First-principles data

Crystal; Space group; Functional; Remark; Magnetic moment [μB/atom]
MgCdPN3; Pna21, orthorhombic; r²SCAN; -; 0.00
NbNiTe2; Pmna, orthorhombic; r²SCAN+rVV10; -; 0.00
B15PN16; P63mc; HSE06+D3; -; 0.00
BaBiSbO6; P312, trigonal; r²SCAN; -; 0.00
AuIn2S3Cl; R-3m, rhombohedral; r²SCAN+rVV10; -; 0.00
Li4Cd2As2S; P-3m1; r²SCAN+rVV10; -; 0.00
Nb4MoS4; I4/m, tetragonal; r²SCAN; -; 0.00
MoRu5Al7; P4/nmm; r²SCAN; -; 0.00
PbZn6Pd7F42; P1, triclinic; r²SCAN0; the magnetic order is undecided; 0.04
Zr6C5N; C2/m, monoclinic; r²SCAN; -; 0.00
BaRu2Sb2; I4/mmm, tetragonal; r²SCAN; -; 0.00
Cu3Pt2Ta2O12; Pn-3; r²SCAN+U; the magnetic order is undecided; 0.16
ordered Sn0.7Ge0.3O2; Cmmm, orthorhombic; HSE06; -; 0.00
Ti2Sn2N; R-3m, rhombohedral; r²SCAN; -; 0.00
TaGaAs; I4/mmm; r²SCAN; -; 0.00
LiSr2TcO6; I4/m; r²SCAN; -; 0.00